DFT results

We ran optB88-vdW on Ca$_{3}$Zn$_{6}$As$_{3}$BiP$_{2}$ (P31m) (remark: doubtful: it includes the strain energy of another functional's geometry) and found that its CaZn$_{2}$AsBi–CaZn$_{2}$AsP mixing energy (P3m1 endmembers as reference) is 5.945 meV per atom.